Q: What does RPBE give for the (100) surface of antiperovskite Ni3InN?
A: The adsorption energy of atomic hydrogen at the GGA-RPBE level is -0.15 eV.

Task: estimate the r2SCAN meta-GGA result for Ag2GeO3 [P212121].
Answer: density ρ 6.50 g/cm³, decomposition energy (negative if stable) 15 meV/atom and E_coh 4.00 eV/atom

Q: What does evGW0 from r²SCAN give for rhombohedral CdAlAsSe [R3m]?
A: The minimum direct band gap (evGW0) is 2.36 eV.

Task: estimate the r2SCAN meta-GGA result for SmGa [Cmcm].
Answer: heat of formation -0.72 eV/atom

Q: What does HSE06 hybrid DFT give for Dy2(CN2)NCl [Cmmm] (remark: 4f levels left out)?
A: The calculated electronic band gap is 2.87 eV.

Q: What does r2SCAN meta-GGA give for the (010) surface of orthorhombic K2Cu5Te5 [Cmcm]?
A: The γ_surf is 0.26 J/m2.

Task: estimate the r2SCAN meta-GGA result for the (411) surface of tetragonal Nb5GaSn2 [I4/mcm].
Answer: work function 4.15 eV

Task: estimate the HSEsol result for monoclinic Cd8Si8Sb15Te [C2].
Answer: volume per atom 29.4 A^3/atom